Simulation summary

According to r2SCAN meta-GGA, O-for-C substitution in the Ti₃AlC(001)/a-HfO₂/Ti₃AlC(001) stack (2.0 Å inside the electrode from interface 1, at a site bonded to 6 Ti, 7.2×10¹³ per cm²) (remark: one site in one model; not checked against measurements) has a formation energy at the electrode's Fermi level (against O2 molecules and graphite) of -3.34 eV. At the PBE0-D3(BJ)//ωB97X-D3(BJ) level, gaseous Mo(PhEt) (name: (ethylbenzene)molybdenum) (remark: not checked against measurements) shows a vertical IP of 5.66 eV, an AIE of 5.67 eV, a vertical electron affinity EA_v of 0.49 eV, an electron affinity (adiabatic) of 0.54 eV and an anion VDE of 0.51 eV. At the B3LYP-D4/C-PCM with no outer waters level, [Ni(C₆H₄O₂)(H₂O)₄] in aqueous solution (octahedral, triplet, ligand bound by 2 phenolic O; ligand, in any protonation state: catecholate) (remark: a structure keeps a stray imaginary mode) shows an O–H bond length of the H with the most positive partial charge of 0.971 angstrom, a ZPE of 481.8 kJ/mol and a ligancy of Ni of 6. At the ωB97M-V//r2SCAN+rVV10 level, the reaction [C2H3O2]* + RuCp2 → C5H5* + [C2H3O2]Ru(C5H5) (RuCp2 = bis(cyclopentadienyl)ruthenium) at a full inhibitor layer of acetic acid (bound by AcOH + NH2* → C2H3O2* + NH3; 4.3 per nm²) on amorphous Si₃N₄ with 4.3 NH₂ and 4.3 NH per 100 Å² of surface (1.16 nm² cell) (remark: not checked against measurements; from a constrained structure, not a true saddle; its edge-sharing tetrahedra may be unusually reactive; one patch of a glass that a learned potential made; the slab has a lower form) shows a transition-state energy relative to the separated reactants of 4.05 eV and a surface reaction barrier starting from the adsorbed state of 4.91 eV.